Computed values

1. Ga7P4As2Sb (R3m, No. 160): PET-OMAD-S+D3(BJ) (machine-learned potential) shear modulus (Hill average) 37.54 GPa, Young's modulus (Hill average) 96.41 GPa, elastic constant C11 131.0 GPa, elastic constant C12 50.83 GPa, elastic constant C13 40.07 GPa, elastic constant C33 145.8 GPa
2. Ca3PbF8 (P4/mmm, No. 123): PET-MAD-S 1.6 (machine-learned potential) shear modulus (Hill average) 37.02 GPa, Young's modulus (Hill average) 96.41 GPa, elastic constant C11 123.8 GPa, elastic constant C12 63.68 GPa, elastic constant C13 50.16 GPa, elastic constant C33 155.7 GPa